DFT results

r²SCAN gives Cd4Hg6Se4Te5S in Pm an energy relative to the composition-weighted average of Cd2Hg3Se2Te3 and Cd2Hg3Se2S3 in their R3m forms of -6.358 meV per atom.